Computed values

crystal & case & method & remark & result \\
\hline
the aqueous cleavage of the Hf-O bond of Hf(OH)3-OTi(OH)3 (a cluster model of doped or mixed HfO2) by HF with H3O⁺ & 3 further explicit waters, etchant at 1 mol/L, its parts already together, an alternative to the lowest path found, a path on which the metal first binds the new group & r²SCAN-D4/SMD//B3LYP-D4 & this method missed its lab check; the metal has fewer neighbors than in many solids, so may react far more easily than its film; the metal may hold too few waters; ωB97M-V's barriers on metals are below measured ones; forms with a further bridge, which can be much lower, were left out & Gibbs free energy barrier at 25 °C (largest rise from the reactants or any preceding minimum) 71.7 kJ/mol \\
hydroxylated m-HfO$_2$(-111), OH_t = 2.3 nm⁻² and OH_br = 2.3 nm⁻² (t = terminal, br = bridging) & reaction O-SiH2(NHtBu)* + H2O → O-SiH2(OH)* + tBuNH2 (co-reactant's ligand exchange; following O-H* + SiH2(NHtBu)2 → O-SiH2(NHtBu)* + tBuNH2; the grafted Si is bonded to two O of the surface), 1.31 nm² cell & transition-state theory on rev-vdW-DF2//r²SCAN+rVV10 & r2SCAN+rVV10 missed its lab check on barriers; a higher saddle may lie on the way; the barrier may be largely the molecule's release from another site & log10 r (r in s⁻¹ per free site), from the gas phase at 1 Torr and 300 °C -4.5; log10 r (r in s⁻¹ per free site), from the gas phase at 1 Torr and 400 °C -3.5; log10 of the surface reaction rate constant in s⁻¹, starting from the adsorbed state, at 100 °C -12.2; log10 of the surface reaction rate constant in s⁻¹, starting from the adsorbed state, at 200 °C -6.8; log10 of the surface reaction rate constant in s⁻¹, starting from the adsorbed state, at 300 °C -3.3; log10 of the surface reaction rate constant in s⁻¹, starting from the adsorbed state, at 400 °C -0.9 \\
I-terminated Si(100)-(2×1) (one I per dimer atom) & etch step (*Si)2(*SiI)SiI + HF(g) → (*Si)2SiIF + *SiHI (HF breaking the Si-Si dimer bond), 1.18 nm² cell & r²SCAN+rVV10 & includes the strain of a crowded layer & ΔZPE‡ (relative to the adsorbed state) -0.12 eV; change in zero-point energy from the separated reactants to the transition state -0.09 eV; ΔZPE for reactant adsorption 0.03 eV; change in zero-point energy from the separated reactants to the product 0.03 eV \\
neutral Lu atom interacting with a second neutral Lu atom in vacuum & lowest electronic state found, relative to the separate atoms & scalar-relativistic ωB97M-V & not checked against measurements & E$_{int}$ at R = 0.9 Å 427.6 eV; E$_{int}$ at R = 1 Å 254.7 eV; E$_{int}$ at R = 1.1 Å 156.1 eV; E$_{int}$ at R = 1.2 Å 98.80 eV; E$_{int}$ at R = 1.3 Å 63.35 eV; E$_{int}$ at R = 1.4 Å 41.32 eV \\
the first intermediate in the aqueous cleavage of the Si-H bond of SiH(OH)2-H by F⁻ & 3 further explicit waters, etchant at 1 mol/L, associative path; at this point: adduct & B3LYP-D4/C-PCM & - & Si–H distance to the leaving group 1.489 Å; length of the new Si-F bond 1.779 Å; new bond–leaving group bond angle 88 deg \\
bare W(110) & surface W atom (bonded to 10 W, and to Si of the adsorbate; level with the adsorbate-free surface's top heavy atom) beside the adsorbed product of the step SiH3* → SiH2* + H* (earlier: SiH4 dissociates at its bond to H), coverage 0.88 per nm² & PBEsol ΔSCF on r²SCAN+rVV10 geometries & its lab check passed, but had no case like this; the product may have lower forms & BE(W 4f7/2) relative to the Fermi edge with single-line experimental calibration 31.24 eV; W 4f7/2 chemical shift referenced to the substrate's own W 4f7/2 line -0.15 eV \\
the reaction MoH2Cp2* + H* → MoH2(Cp)* + CpH* on Mo(110) & - & RPBE//rev-vdW-DF2 & this method puts whole depositions too far uphill; an adsorbate's ring lies on the surface, and has nearly left its metal & ΔE$_r$ (each adsorbed species calculated separately) -0.05 eV \\
pristine Cr$_2$O$_3$(01-12) surface & reaction Cr(HCOO)3* + 3 H* (on O) → Cr vacancy holding 3 H + Cr(HCOO)3(g) at a top Cr atom (originally bonded to 5 O), 1.32 nm² cell & r²SCAN+rVV10 & not checked against measurements; a state may be metastable; the last uptake includes an O atom's return to its site & etch product desorption energy 5.70 eV \\
hydroxylated α-cristobalite SiO$_2$(101) (single silanols, 4.9 OH/nm²) & C atom (in C6H17N3Zr; bonded to 3 H and N; one of 5 alike) of the adsorbed product of the step O-Zr(NMe2)3* + H → O-Zr(NMe2)2(NMeCH2)* + H2 (earlier: Zr(NMe2)4 binds at O-H and loses NMe2 as HNMe2), coverage 0.61 per nm² & r²SCAN on r²SCAN+rVV10 geometries & the product may have lower forms & Bader charge on C in the ground state 0.33 e; Bader charge of C with the core hole (hole charge included) -0.79 e; change in adsorbate Bader electron population from the ground state to the core-hole state (overestimates electron transfer) 0.07; spread of the C 1s initial-state shifts across like atoms (highest minus lowest) 0.34 eV \\
amorphous In-Ga-Zn oxide (In:Ga:Zn = 5:1:6) & Zn atom (bonded to 5 O at 2.01 to 2.17 Å), defect-free, quenched sample 6 & LAK on r²SCAN geometries & such values missed their lab check; a learned potential made the glass & ⁶⁷Zn NMR quadrupolar coupling parameter C_Q 15.2 MHz \\
O_i in the interfacial region of HfO$_2$ on Si(001) & 0.7 Å into the Si from interface 1, the upper (001) face of Si against HfO2, bonded to 2 Hf + 1 Si at charge 0, bonded to 3 Hf at charge -2 & HISS & one site in one model; a metastable level in HSE06; includes a wider rearrangement of the stack; its rebonding leaves an atom further out short of a bond; not converged with the cell's size; its depth differs with its charge; the same calculation in HSE06 missed its lab check & Fermi energy relative to the Si VBM at which charge states -1 and -2 are equally stable 0.71 eV \\
diffusion of the interstitial F along the coincidence interface of Si-terminated CoSi2(111) with β-Si3N4(0001) & matched at 4:1 surface cells, rotated by 0°, Si3N4 strained by -1.2% and -1.2% & r2SCAN & this method missed its lab check; an idealized interface; some host atoms leave their sites in the lowest form; depends on the coverage, as the cell is narrow & lowest-direction migration energy relative to bulk -0.09 eV; migration barrier in the easiest direction minus the bulk's, plus the segregation energy -1.91 eV \\